Computed values

Compound	Space group	Case	Functional	Remark	Result
Ta(HI)(NH) on N-terminated ε-TaN(10-11)	-	-	rev-vdW-DF2	this method missed its lab check	E_f (vs. Ta(s), HI(g), NH3(g), H2(g)) -1.45 eV
the fcc Rh(111) / B20 CoSi(001) junction	-	listed from the bottom up, matched at 15:5 surface cells, strained by up to 1.6%, each crystal's close-packed rows turned from the last one's by 3°	r²SCAN	an idealized interface	interface interlayer spacing, Rh below, CoSi above 2.30 Å; interfacial Rh-Si bond length (shortest), lower Rh and upper CoSi 2.25 Å; interfacial Rh-Co bond length (shortest), lower Rh and upper CoSi 2.31 Å
dissociation of adsorbed BH into adsorbed B and H on Mo(321)	-	-	harmonic transition-state theory on RPBE//rev-vdW-DF2	-	log10 of the forward rate coefficient in s⁻¹ at 200 °C 9.5; log10 of the forward rate coefficient in s⁻¹ at 300 °C 10.1; log10 of the forward rate coefficient in s⁻¹ at 400 °C 10.6; base-10 logarithm of the per-site reverse rate constant in s⁻¹ at 300 °C and unit coverages 9.4
oxygen interstitial (O_i) in low-density amorphous InGaZnO4, density 5.24 g/cc	-	at a site where it rests at charge 0 as a peroxide ion, with O bonded to Ga at 1.94 Å, Ga at 1.97 Å, and O bonded to Zn at 1.97 Å, In at 2.34 Å, Fermi level at the conduction band minimum, against ½O2	HISS	a learned potential made the glass; not checked against measurements, and a related check on crystals missed; a single hole may be bound too weakly; one site in one model; includes a lasting rearrangement of the glass	E^f (q = -1) -0.30 eV
orthorhombic RhSi	Pnma	vacant silicon site	RPBE + dilute-defect thermodynamics	not checked against measurements	effective E_f of the defect in stoichiometric material at low T 1.95 eV
gas-phase reaction Sn(NMe2)2 → SnH(NMe2) + MeN=CH2	-	-	transition-state theory on PBE0-D3(BJ)	not checked against measurements	log10 k_uni (s⁻¹) in the high-pressure limit at 200 °C -2.0; log10 k_uni (s⁻¹) in the high-pressure limit at 300 °C 0.8; log10 k_uni (s⁻¹) in the high-pressure limit at 400 °C 2.7
Mo(NH2)I adsorbed on the Mo/N-terminated (001) surface of β-Mo2N	-	-	rev-vdW-DF2	the program warned about an electronic state	net Bader charge of the adsorbate -0.45 e; work function change upon adsorption at one adsorbate per 1.08 nm² -0.29 eV; highest adsorbate normal-mode frequency (harmonic approximation) 3403 cm⁻¹
a-Si3N4 with 4.3 NH2/nm² and 4.3 NH/nm²	-	reaction [C2H3O2]* + RuCpEt(CO)2 → [C2H3O2]Ru(C5H5)Et(CO)* + CO (RuCpEt(CO)2 = dicarbonyl(cyclopentadienyl)(ethyl)ruthenium) at a full inhibitor layer of acetic acid (bound by AcOH + NH2* → C2H3O2* + NH3; 4.3 per nm²), at a gas pressure of 10 Pa, in a 1.16 nm² simulation cell	transition-state theory on ωB97M-V//r²SCAN+rVV10	not checked against measurements; from a constrained structure, not a true saddle; its edge-sharing tetrahedra may be unusually reactive; one patch of a glass that a learned potential made; the separated products may be too high; the slab has a lower form; with estimated vibrations	lg(r_net / s⁻¹) per site, competing pathways excluded, T = 150 °C -20.2; lg(r_net / s⁻¹) per site, competing pathways excluded, T = 250 °C -17.0; lg(r_net / s⁻¹) per site, competing pathways excluded, T = 350 °C -14.9